Simulation summary

With r2SCAN, we obtain for La12Ni6Al in Im-3 a D(E_F) of 0.95 per eV per atom. Calculations on Ba7B4Se13 in No. 15 with r2SCAN+rVV10 yield an elastic tensor component C44 of 15.5 GPa, an elastic tensor component C55 of 20.8 GPa, an elastic tensor component C66 of 14.6 GPa, an elastic tensor component C15 of -1.1 GPa, an elastic tensor component C25 of -1.1 GPa and an elastic tensor component C35 of -0.1 GPa.